We ran HISS on a threefold-coordinated Si atom (two Si neighbors, one Ge neighbor, one dangling bond) near the interface of nitrided SiO2 on Si0.75Ge0.25(110) strained to the in-plane lattice constant of Si (1.0 Å into the Si0.75Ge0.25 from interface 2, Fermi level at the VBM of Si0.75Ge0.25, against H2 molecules) (remark: one site in one model; not checked against measurements) and found that its formation energy from the H-passivated site (charge +1) is 1.31 eV, its formation energy from the H-passivated site (charge 0) is 1.23 eV and its formation energy from the H-passivated site (charge -1) is 2.19 eV.
We ran r²SCAN ΔSCF on r²SCAN+rVV10 geometries on a Cl atom (bonded to 3 Ru of the surface) of reacted ClF3 (split into Cl (on Ru) and 3 × F (on Ru)) on clean Ru(0001) surface (coverage 0.99 × 10¹⁴ cm⁻²) (remark: its lab check passed, but had no case like this; other products may be lower) and found that its core-level Cl 2p3/2 binding energy (from the Fermi level, calibrated to one measured line) is 198.86 eV.
We ran ωB97M-V//ωB97X-D3(BJ) on dissociative electron attachment to gas-phase C5F10O yielding F⁻ and CF3C(O)C(CF3)2 (parent molecule: perfluoro(3-methyl-2-butanone)) (remark: not checked against measurements) and found that its thermochemical threshold energy at 0 K is 1.11 eV.
We ran r²SCAN+rVV10 on the etch step (*O)3SiF + SF4(g) → (*O)2SiF2 + *OSF3 (SF4 breaking the Si-O back bond) on amorphous SiO2 with 4.1 OH per nm² (at the Si that starts bonded to F at 1.58, O at 1.60, O at 1.61 and O at 1.63 Å, whose 1.60 Å bond breaks, 1.45 nm² cell) (remark: one patch of a glass that a learned potential made; one site of one small amorphous model; the reference surface relaxed to a lower form; the surface is metastable, as it has a lower form) and found that its length of the new Si-F bond in the product is 1.57 Å and its length of the new O-S bond in the product is 1.70 Å.
We ran ωB97M-V//PBE0-D3(BJ) on the gas-phase reaction BH2I → BH + HI (remark: not checked against measurements) and found that its reaction enthalpy at 298 K is 410.7 kJ/mol, its Gibbs energy of reaction at 298 K and 1 bar is 374 kJ/mol, its Gibbs energy of reaction at 500 K and 1 bar is 348 kJ/mol and its Gibbs energy of reaction at 700 K and 1 bar is 322 kJ/mol.
When interstitial Si in cubic BAs (space group F-43m) (charge +2, no free-carrier scattering, 1e20 defects/cm³) is calculated with HSE06 (partly with r²SCAN force constants) + T-matrix and Boltzmann transport (remark: the same calculation in r2SCAN missed its lab check on dopants that give free carriers; from a small supercell, whose images affect the defect strongly), the reduction of the lattice thermal conductivity at 300 K is 91 % and the added thermal resistivity at 300 K is 6.4 m K/kW.
When a single gas-phase pair of neutral Ni and Ag atoms (lowest electronic state found, relative to the separated-atom limit) is calculated with scalar-relativistic ωB97M-V (remark: not checked against measurements), the interaction energy (1.3 Å apart) is 35.45 eV, the interaction energy (1.4 Å apart) is 22.30 eV, the interaction energy (1.5 Å apart) is 13.71 eV, the interaction energy (1.6 Å apart) is 8.124 eV, the interaction energy (1.8 Å apart) is 2.133 eV and the interaction energy (2 Å apart) is -0.420 eV.
We ran PBE0-D3(BJ)//ωB97X-D3(BJ) on dissociative electron attachment to gas-phase Ta(SiH3)F4 yielding F⁻ and Ta(SiH3)F3 (remark: not checked against measurements) and found that its thermochemical threshold energy at 0 K is 2.64 eV.
When the gas-phase dissociation Mo(NtBu)Me → MoMe + NtBu is calculated with PBE0-D3(BJ)//ωB97X-D3(BJ) (remark: not checked against measurements), the bond dissociation energy at 0 K is 4.01 eV.
When the V_Al–Cl complex in RuAl (ruthenium aluminide) (space group Pm-3m, No. 221) (Cl with 8 Ru and 6 Al neighbors, including Al vacancy formation, chemical potentials from gaseous Cl2 for Cl and the pure element for Al) is calculated with r²SCAN+rVV10 on rescaled r²SCAN geometries (remark: not checked against measurements), the solution energy (without zero-point energy) is 4.12 eV and the solution energy (with zero-point energy from r2SCAN) is 4.13 eV.
We ran r²SCAN+rVV10 on an inhibitor layer of ethanol (bound by EtOH → C2H5O* + ½ H2) on clean Pt(111) surface (surface cell area 1.67 nm², 0.6 molecules nm⁻²) and found that its mean length of the C-Pt bonds to the surface is 2.10 Å, its mean Bader charge of a molecule's largest adsorbed fragment is 0.17 e and its change in the cell's dipole moment from the uninhibited surface (positive if its positive end points outward) is 0.30 e Å.
We ran RPBE//rev-vdW-DF2 on NH(a) → H(a) + N(a) on the Rh(111) surface predosed with fluorine to a coverage of 13.9 atoms/nm² (surface cell area 1.01 nm²) (remark: not checked against measurements; an adsorbed atom has sunk below the surface) and found that its reaction energy (each species adsorbed separately) is 1.12 eV.
We ran r²SCAN+rVV10//rev-vdW-DF2 on the reaction SiH2Cl* → SiH2* + Cl* on Si-terminated NiSi2(111) (remark: not checked against measurements) and found that its reaction energy (each species adsorbed separately) is -0.14 eV.
When an O atom (bonded to 3 In and 1 Zn at 2.00 to 2.17 Å) in InGaZnO4 (amorphous, low density, 5.53 g/cm³) (quenched, defect-free, sample ID 1) is calculated with r2SCAN meta-GGA (remark: such values missed their lab check; a learned potential made the glass; the sign means little, as η is near 1), the quadrupole coupling C_Q of ¹⁷O is -1.72 MHz and the field-gradient asymmetry η is 0.94.
We ran HSE06-D3(BJ)//r²SCAN+rVV10 on SiCl4 adsorbed on a-Si2N2O (NH2: 1.7 nm⁻², OH: 3.4 nm⁻², NH: 3.4 nm⁻²) (1.18 nm² supercell) (remark: not checked against measurements; one patch of a glass that a learned potential made; the slab has a lower form) and found that its molecular adsorption energy (negative if bound) is -0.56 eV.
When H(i) in β-silicon nitride (total magnetic moment 0 μB for q = +1 and 1 μB for q = 0, metastable configuration at q = +1) is calculated with r2SCAN meta-GGA (remark: a lower electronic state was found; one charge is never the lowest (negative U); one vibration describes it poorly; from an extrapolated curve; such barriers missed their lab check, and real ones can be far lower), the classical capture barrier from the configuration-coordinate curves (electron capture at charge +1) is 0.04 eV, the Marcus capture barrier (electron capture at charge +1) is 0.07 eV and the Marcus capture barrier (hole capture at charge 0) is 0.01 eV.
When a single interstitial K atom in a-WO3 (net charge +1, Fermi energy at midgap, cell average over ground-state sites) is calculated with HSE06 on r²SCAN geometries (remark: not checked against measurements; a learned potential made the glass), the solution energy (against a free K atom) is -6.04 eV.
When a Si vacancy in the core of the 90° partial dislocation of Shockley type in Si (silicon) (space group Fd-3m, No. 227) (Burgers vector 1/6⟨112⟩, line along ⟨110⟩, glide plane (111), core structure: glide set, with the single-period reconstruction, one defect per 15.4 Å of line) is calculated with dielectric-dependent r²SCAN hybrid on r²SCAN geometries (remark: the same calculation in r2SCAN missed its lab check), the binding energy to the dislocation (positive if they attract, charge 0) is 2.70 eV.
We ran optB88-vdW//rev-vdW-DF2 on bond scission in CHCHCHCHC* yielding CCHCHCHC* + H* on hexagonal MoSi2(10-11) terminated by Si atoms (remark: the same calculation in rev-vdW-DF2 missed its lab check) and found that its activation barrier from the adsorbed reactant is 1.90 eV.
We ran r²SCAN-D4//ωB97X-D3(BJ) on TiHF⁺ formation from gas-phase TiH2F (e⁻ + TiH2F → TiHF⁺ + H + 2e⁻) (remark: not checked against measurements) and found that its thermochemical threshold energy at 0 K is 10.29 eV.
We ran transition-state theory on r²SCAN+rVV10 on a single Mo adatom on the Cu(111) surface whose outermost layer is one-quarter Zn (remark: not checked against measurements; the added element's arrangement is assumed) and found that its rate per path of hopping in the easiest direction (25 °C) is 6.5e+08 s⁻¹, its rate per path of hopping in the easiest direction (100 °C) is 3e+09 s⁻¹, its rate per path of hopping in the easiest direction (250 °C) is 1.7e+10 s⁻¹ and its rate per path of hopping in the easiest direction (400 °C) is 4.6e+10 s⁻¹.
When adsorption system of SnF4 on hydroxylated Al2O3(0001) (α phase), 15.3 bridging OH nm^-2 (coverage 0.73 per nm², reacted: split into SnOHF3 (with OH from the surface, on O) and F (on Al), 1 Sn-F bond opened) is calculated with rev-vdW-DF2//r²SCAN+rVV10 (remark: not checked against measurements; other products may be lower), the reactive adsorption energy from the gas (negative if exothermic) is -2.23 eV.
We ran r²SCAN+rVV10 with PBEsol's Born charges and ε∞ on perovskite-type PbTiO3 ((001) film coherently strained by -2% in plane, P4mm, pseudocubic frame with a ≤ b, monodomain at 0 K and fixed strain) (remark: this method missed its lab check; the cell is polar, so this may be a frozen ferroelectric's response) and found that its mean static permittivity is 102, its static permittivity normal to the film is 26.4, its static permittivity along a is 141, its static permittivity along b is 141 and its static permittivity along c is 26.4.
When an O atom (bonded to 1 In, 1 Ga and 2 Zn at 1.89 to 2.47 Å) in a-InGaZnO (In:Ga:Zn = 2:1:1) (quenched, defect-free, sample ID 6) is calculated with LAK on r²SCAN geometries (remark: such values missed their lab check; a learned potential made the glass), the quadrupole coupling C_Q of ¹⁷O is 4.34 MHz.
When the gas-phase reaction of NiCl2 with NH3 giving the oxidative-addition product NiH(NH2)Cl2 is calculated with PBE0-D3(BJ)//ωB97X-D3(BJ) (ωB97X-V for some structures) (remark: the same calculation in ωB97M-V missed its lab check on activation energies), the activation enthalpy at 298 K (from separated reactants, singlet path) is 204.4 kJ/mol.
When gaseous As(NMe2)2⁻ (singlet, anion of: bis(dimethylamido)arsenic) is calculated with ωB97X-D3(BJ), the zero-point energy is 4.421 eV.
We ran RPBE//rev-vdW-DF2 on AlI2 adsorbate on Al-terminated γ-TiAl (110) (remark: the same calculation in rev-vdW-DF2 missed its lab check) and found that its formation energy (against Al(s), HI(g) and H2(g)) is -2.98 eV.
We ran r²SCAN-D4//PBE0-D3(BJ) on the gas-phase reaction YCl3(PH3) → YCl3 + PH3 (remark: not checked against measurements) and found that its bond dissociation enthalpy at 298 K is 81.7 kJ/mol.
We ran r²SCAN+rVV10 on a single HF molecule on freestanding graphene with a pore formed by removing one six-carbon ring and capping each of the 6 edge atoms with one H (physisorbed) and found that its shortest distance from the molecule's F to the sheet's H is 2.53 Å, its F-H bond length in the molecule is 0.936 Å, its largest displacement of an atom of the sheet is 0.41 Å and its net spin moment is 0.00 μB.
We ran DFT-LDA on a rutile-type TiO2–GeO2 superlattice with (001) interfaces (1 and 1 cation planes in turn, stress-free, space group Cmmm, the ideal rutile cell's axes a ≤ b) (remark: the same calculation in r2SCAN+rVV10 missed its lab check; undoped rutile TiO2 comes out much too soft) and found that its soft-mode frequency along a is 248 cm-1, its soft-mode frequency along b is 248 cm-1, its soft-mode frequency along c is 122 cm-1, its soft-mode share of the ionic permittivity along a is 0.52, its soft-mode share of the ionic permittivity along b is 0.52 and its soft-mode share of the ionic permittivity along c is 0.77.
When HCN on the Al/Co-terminated (110) surface of CoAl is calculated with rev-vdW-DF2 (remark: this method missed its lab check), the adsorption energy (negative if bound) is -2.29 eV and the formation energy (against CH4(g), NH3(g) and H2(g)) is 0.92 eV.
We ran LAK on r²SCAN geometries on a Zn atom (bonded to 3 O and 1 H; to 4 O without the defect; 1.84 Å from the defect) (the lower in coupling of 2 such) at an O vacancy holding one H (charge +1; as H on metal; the missing O was bonded to 1 Ga and 3 Zn; nearest metals Zn at 1.7 Å, Zn at 1.9 Å, Zn at 2.2 Å, Ga at 2.9 Å and Zn at 2.9 Å) in a-InGaZnO (In:Ga:Zn = 1:3:6) (remark: such values missed their lab check; a learned potential made the glass) and found that its quadrupole coupling C_Q of ⁶⁷Zn is -21.2 MHz.